{"compound": "Zn6SeS5", "space_group": "P31m", "method": "r2SCAN", "formation energy [eV/atom]": -1.0}